compound; symmetry; system; functional; remark; result
dimer-reconstructed Si(100)-(2×1) surface with each dimer atom capped by one Cl; -; "etch step (*Ge)2(*GeCl)SiCl + Cl(g) → (*Ge)(*GeCl)SiCl2 + *Ge• (Cl• breaking the Si-Ge back bond, from the Si side; Ge in place of three of the site's Si neighbours), in-plane supercell area: 1.18 nm2"; RPBE//r2SCAN+rVV10; "r2SCAN+rVV10 missed its lab check on barriers; its electronic state is in doubt; semilocal DFT tends to lower or remove radicals' barriers; the saddle covers only part of the step; the saddle may be that of another motion"; reverse barrier (from an intermediate) 0.43 eV
an O vacancy near the interface of HfSiO4 on Si(001); -; 2.9 Å into the amorphous HfSiO4 from interface 2, the lower (001) face of Si against HfSiO4, at a site bonded to 3 Hf; HSE06 hybrid DFT; "one site in one model; the carrier is trapped on other atoms nearby; this method missed its lab check"; isotropic Si-29 hyperfine coupling of the atom with the most spin (charge state +1) -272.5 MHz
first intermediate in the aqueous cleavage of the Si-N bond of SiCl(OH)2-NHSiH3 (a cluster model of nitride with leftover Cl) by HF with H3PO4; -; "3 further explicit waters, etchant at 1 mol/L, its parts already together, associative path; at this point: adduct"; ωB97M-V/SMD//B3LYP-D4; -; "Si-N Wiberg bond order (bond to the leaving group) 0.71; intrinsic atomic orbital charge on the central Si 1.73 e; intrinsic atomic orbital charge on the leaving N -1.15 e"
amorphous indium-zinc oxide (5:1 In:Zn); -; "In atom (bonded to 5 O; 3.62 Å from the defect) at an O vacancy with one H 2.3 Å away (charge -1; as H on metal; the missing O was bonded to 1 In and 2 Zn; the metals nearest to the vacant site are Zn at 1.5 Å, Zn at 1.6 Å, In at 1.8 Å, In at 3.0 Å and In at 3.7 Å)"; r2SCAN meta-GGA; "such values missed their lab check, which had only other elements; a learned potential made the glass; it may ionize in a larger cell; metals trap two of the electrons, and in HSE06 such forms are almost never as stable as charge +1"; "quadrupole coupling C_Q of ¹¹⁵In 113 MHz; field-gradient asymmetry η 0.47"
protolytic ligand exchange Al(N(CH3)2)3 + PH3 → Al(N(CH3)2)2(PH2) + HN(CH3)2 in the gas phase; -; -; ωB97M-V//ωB97X-D3(BJ); this method missed its lab check on activation energies; activation enthalpy at 298 K (from separated reactants, singlet path) 65.7 kJ/mol
amorphous In-Ga-Zn oxide (In:Ga:Zn = 1:3:2); -; "Ga atom (with a share of the trapped electrons; neighbours O at 1.89, 1.89 and 1.94 Å; nearest metal Ga at 2.39 Å; 2.52 Å from the defect) at an O vacancy (charge 0; the missing O was bonded to 3 Ga; nearest metals Ga at 1.6 Å, Ga at 2.5 Å, Zn at 2.6 Å, Ga at 2.6 Å and Ga at 3.3 Å)"; r2SCAN meta-GGA; a learned potential made the glass; gain of s electrons in the atom's sphere (relative to the same atom without the defect) 0.12
the reaction 1/3 [CuCl]3(g) + 1/2 H2(g) → Cu(s) + HCl(g); -; -; r2SCAN+rVV10//rev-vdW-DF2; this method missed its lab check, putting depositions too far uphill; "electronic reaction energy -0.34 eV; reaction free energy with each gas at 1 bar (200 °C) -0.40 eV; reaction free energy with each gas at 1 bar (300 °C) -0.42 eV; reaction free energy with each gas at 1 bar (400 °C) -0.43 eV"
amorphous indium-zinc oxide (1:3 In:Zn); -; "O vacancy holding one H (charge 0; as H on metal; the missing O was bonded to 2 In and 2 Zn; nearest metals In at 2.0 Å, Zn at 2.1 Å, Zn at 2.3 Å, In at 2.6 Å and Zn at 2.7 Å)"; HSE06 on r2SCAN geometries; "not checked against measurements; a learned potential made the glass; it may ionize in a larger cell; this form is never the stable one in HSE06"; "standard deviation of the whole ESR pattern from In, Ga and H hyperfine splittings 126.2 mT; standard deviation of the whole ESR pattern from In, Ga and H hyperfine splittings (without the nucleus that adds most) 12.1 mT; participation ratio of the spin (as a share of a cell of about 150 atoms) 0.069"
AlCu3; Pmmn; freestanding [100]-oriented nanowire, 0.94 nm in diameter,, a shorter than b, 24 atoms per repeat, as Al6Cu18; RPBE on rescaled r2SCAN geometries; -; density of states at the Fermi level 0.338 states/(eV atom)
amorphous indium-zinc oxide (1:1 In:Zn); -; "O atom (bonded to 3 In and 1 Zn; 3.59 Å from the defect) at an O vacancy (charge +2; the missing O was bonded to 2 In and 2 Zn; nearest metals In at 2.4 Å, In at 2.7 Å, Zn at 2.7 Å, Zn at 2.7 Å and Zn at 2.7 Å)"; r2SCAN meta-GGA; "such values missed their lab check; a learned potential made the glass"; "quadrupole coupling C_Q of ¹⁷O 0.97 MHz; field-gradient asymmetry η 0.49"
RuCl4·(CH3)3CNH2 adduct preceding gas-phase protolysis to Ru((CH3)3CNH)Cl3 and HCl; -; spin singlet; PBE0-D3(BJ)//ωB97X-D3(BJ); "not checked against measurements; a ground state's spin is unsure; spin-contaminated"; enthalpy at 298 K relative to the separated reactants -114.3 kJ/mol
C; Fd-3m; beryllium at a substitutional site paired with nitrogen at a substitutional site (Be_{C}–N_{C}), global-minimum configuration found for each charge state; DD-r2SCAN; -; "transition level above valence band (+1/0) 0.30 eV; pressure coefficient of the transition level's height above the valence band (+1/0) -2 meV/GPa; pressure coefficient of the transition level's depth below the conduction band (+1/0) 7 meV/GPa"
initially bare Cu2O(111), after adsorbing 4.8 HCl per nm²; -; reaction HCl(g) → HCl(surface, split or whole), 1.24 nm² cell; rev-vdW-DF2//r2SCAN+rVV10; "not checked against measurements; a rebuilt layer, which a real surface needn't reach"; "mean reaction energy (from zero up to this coverage) -1.64 eV; mean reaction energy (from 2.4 per nm² up to this coverage) -1.44 eV"
amorphous indium-gallium oxide (1:5 In:Ga); -; O atom (neighbours Ga at 1.93 Å (which has 6 O), In at 2.04 Å (6 O), In at 2.13 Å (5 O)), defect-free quenched configuration #7, spectral broadening 1 eV, measured ZnO peak used as the energy calibration standard; r2SCAN with a full core hole; "not checked against measurements; a learned potential made the glass"; "peak cross-section of the O K-edge absorption (1st of 4 peaks) 0.58 Mb; peak cross-section of the O K-edge absorption (2nd of 4 peaks) 0.79 Mb; peak cross-section of the O K-edge absorption (3rd of 4 peaks) 1.01 Mb; peak cross-section of the O K-edge absorption (4th of 4 peaks) 0.35 Mb"
Al diffusion along the coincidence interface of Cu(111) with two sheets of graphene; -; 12:13 coincidence cell, 16.1° rotation, graphene strained -1.5% and -1.5%; r2SCAN+rVV10; "the same calculation in r2SCAN missed its lab check; an idealized interface"; segregation energy from its most stable site in bulk Cu (negative if bound) -0.08 eV
clean monoclinic ZrO2(-111); -; ordered monolayer of the carboxylic acid C12H24O2 (R-COOH → RCOO* + H*, R = undecyl, H* on a surface anion), molecular coverage 2.25 nm⁻², 1 per periodic cell; optB88-vdW on rev-vdW-DF2 geometries; "this kind of calculation missed its lab check; such changes were mostly too negative"; change in work function on coating (the step in the vacuum level, with no band bending) -1.14 eV